Computed values

Crystal & Symmetry & System & Theory & Remark & Result \\
\hline
A15 Cr$_3$Rh & - & substitutional vanadium impurity at the Cr site, 1 out of 24 & r2SCAN & doubtful & density of states within about 0.4 eV of the Fermi level 0.982 states/eV per atom; spin polarisation near the Fermi level 0.77 %; net spin moment of the cell 1.901 μB; largest spin moment on one atom 2.422 μB \\
TiCr$_6$P$_4$ & P$\bar{6}$m2, No. 187 & $\mathrm{As_{P}}$ (6-fold site), with 25% arsenic & WC & - & density of states within about 0.4 eV of the Fermi level 1.002 states/eV per atom; spin polarisation near the Fermi level 2.98 %; net spin moment of the cell 0.365 μB; largest spin moment on one atom 0.397 μB \\
Ca$_2$IrAgC & P4/mmm, No. 123 & - & LDA & - & density of states within about 0.4 eV of the Fermi level 0.365 states/eV per atom \\
Nb$_2$Cr$_3$Si & R$\bar{3}$m, No. 166 & $\mathrm{Cr_{Nb}}$ (q = 0), 24-atom supercell & LDA & - & density of states within about 0.4 eV of the Fermi level 0.771 states/eV per atom; net spin moment of the cell 0.001 μB; largest spin moment on one atom 0.000 μB \\
Zr$_7$P$_4$ & P$\bar{1}$, No. 2 & $\mathrm{S_{P}}$ (site 4 of 4), 1 out of 16 & r2SCAN & - & density of states within about 0.4 eV of the Fermi level 0.599 states/eV per atom \\
Ta$_2$Mo$_4$C$_5$ & P1, No. 1 & - & r2SCAN+rVV10 & - & density of states within about 0.4 eV of the Fermi level 0.425 states/eV per atom; energy of mixing from Mo6C5 and Ta6C5 in the C2/m structure -13.92 meV/atom \\
In$_3$S$_4$ & I4$_1$/amd, No. 141 & $\mathrm{Ga_{In}}$ (6-fold site), 1 out of 12 & PBEsol+D3(BJ) & - & density of states within about 0.4 eV of the Fermi level 0.312 states/eV per atom \\
VNi$_6$Ge$_6$ & P6/mmm, No. 191 & - & r2SCAN+rVV10 & - & density of states within about 0.4 eV of the Fermi level 0.477 states/eV per atom; spin polarisation near the Fermi level -10.83 %; largest spin moment on one atom 2.079 μB \\
Co$_2$AlGe & P4/mmm, No. 123 & - & HSE06 & - & density of states within about 0.4 eV of the Fermi level 0.236 states/eV per atom \\
Ni$_3$P & P1, No. 1 & $\mathrm{Cl_{P}}$, 1 out of 8 & r2SCAN+rVV10 & - & density of states within about 0.4 eV of the Fermi level 0.675 states/eV per atom \\
Ni$_2$Si$_3$ & P6$_3$/mmc, No. 194 & $\mathrm{Al_{Ni}}$, 1 out of 12 & r2SCAN & - & density of states within about 0.4 eV of the Fermi level 0.260 states/eV per atom \\
Hf$_4$TaSSe$_9$ & P1, No. 1 & $\mathrm{V_{Se}}$ (q = 0) (site 5 of 9), 30-atom supercell & r2SCAN+D3(BJ) & - & density of states within about 0.4 eV of the Fermi level 0.213 states/eV per atom \\